InAlF6 (space group R-3) was studied in r2SCAN meta-GGA, where its mean net atomic charge of In from Bader analysis equals 2.27 e, its mean net atomic charge of Al from Bader analysis equals 2.65 e and its mean net atomic charge of F from Bader analysis equals -0.82 e.
Within r²SCAN+rVV10, C13H9NO4 (space group P-1, #2) is found to have a hole band mass in a direction inclined at 4° to [100] of 1.5 m0, a hole effective mass at 17° from the c axis of 8.8 m0 and a hole effective mass m_h* at 9° from the b* axis of 42 m0.